DFT results

Crystal & Space group & Case & Theory & Remark & Result \\
\hline
2H-aluminium nitride & - & interstitial H complexed with Zn incorporated on the Al sublattice (H_i–Zn_Al), total magnetic moment 1 μB for q = +1 and 0 μB for q = 0 & DD-r²SCAN & such values missed their lab check & emission width at 0 K (electron capture at charge +1) 0.53 eV \\
zinc blende boron monoarsenide & - & Mn incorporated on the B sublattice (Mn_B), total magnetic moment 3 μB for q = +1 and 4 μB for q = 0 & DD-r²SCAN & may be a broken-symmetry spin state; such values missed their lab check & emission width at 0 K (electron capture at charge +1) 0.10 eV \\
hexagonal lanthanum sesquioxide & - & Sn incorporated on the La sublattice (Sn_La), N↑ − N↓ equivalent to 0 μB at q = -1 and 1 μB at q = -2, higher-lying local minimum at q = -1 & HISS & one charge is never the lowest (negative U); one vibration describes it poorly; the host also self-traps holes; such values missed their lab check & emission width at 0 K (hole capture at charge -2) 0.40 eV \\
monoclinic hafnium(IV) oxide & P2_1/c & interstitial Ni (Ni_i), total magnetic moment 0 μB for q = +2 and 1 μB for q = +1 & HISS & a lower electronic state was found; such values missed their lab check & emission width at 0 K (electron capture at charge +2) 0.67 eV \\
wurtzite gallium mononitride & P6_3mc & interstitial Ta (Ta_i), N↑ − N↓ equivalent to 1 μB at q = +4 and 0 μB at q = +3, higher-lying local minimum at q = +4 & DD-r²SCAN & the same atoms are lower as another defect; an unsure charge correction; such values missed their lab check & emission width at 0 K (electron capture at charge +4) 0.42 eV \\
diamond cubic Si & Fd-3m & Ge on Si's site next to Se on Si's site, net spin 0 μB at charge +2 and 1 μB at charge +1 & HSE06 hybrid DFT & such values missed their lab check & emission width at 0 K (electron capture at charge +2) 0.07 eV; emission width at 0 K (hole capture at charge +1) 0.07 eV \\
zinc blende cadmium(II) telluride & F-43m & native Te interstitial (Te_i), total magnetic moment 1 μB for q = +1 and 0 μB for q = 0 & DD-r²SCAN & such values missed their lab check & emission width at 0 K (electron capture at charge +1) 0.10 eV; emission width at 0 K (hole capture at charge 0) 0.10 eV \\
zinc blende indium monophosphide & - & Nb incorporated on the In sublattice (Nb_In), total magnetic moment 0 μB for q = +2 and 1 μB for q = +1 & HSE06 hybrid DFT & such values missed their lab check & emission width at 0 K (electron capture at charge +2) 0.15 eV \\
β-gallium sesquioxide & - & Ga vacancy complexed with S incorporated on the O sublattice (V_Ga–S_O), CN(Ga site) = 4 O at 1.84 Å on average, CN(O site) = 3 Ga at 1.87 Å on average, total moment 0 μ_B in the +1 charge state and 1 μ_B in the 0 charge state & HISS & one charge is never the lowest (negative U); the same atoms are lower as another defect; a lower electronic state was found; it has rearranged away from the named sites; the host also self-traps holes; such values missed their lab check & emission width at 0 K (hole capture at charge 0) 0.57 eV \\
4H-carborundum & - & Sc incorporated on the Si sublattice complexed with Sc incorporated on the Si sublattice (Sc_Si–Sc_Si), kk configuration on Si sites, total magnetic moment 0 μ_B for q = 0 and 1 μ_B for q = -1, metastable configuration for q = -1 & HISS & the spin is unsure; may be a broken-symmetry spin state; such values missed their lab check & emission width at 0 K (electron capture at charge 0) 0.44 eV \\
rutile (titanium(IV) oxide) & - & Re incorporated on the Ti sublattice (Re_Ti), N↑ − N↓ equivalent to 1 μB at q = +2 and 2 μB at q = +1, higher-lying local minimum at q = +1 & DD-r²SCAN & depends on the cell's size; the host also self-traps holes; such values missed their lab check & emission width at 0 K (hole capture at charge +1) 0.52 eV \\
zinc-blende SiGe & F-43m & Zn on Si's site, an ordered alloy, net spin 2 μB at charge 0 and 1 μB at charge -1 & HSE06 hybrid DFT & the spin is unsure; depends on the cell's size; such values missed their lab check & emission width at 0 K (electron capture at charge 0) 0.08 eV; emission width at 0 K (hole capture at charge -1) 0.05 eV \\